First-principles data

formula	system	functional	calculated max. energy gap near E$_F$ [eV]
Hf$_2$S$_4$Se$_2$Zr	substitutional vanadium on the zirconium site in a sheet, 1 out of 4	DFT-r2SCAN	0.467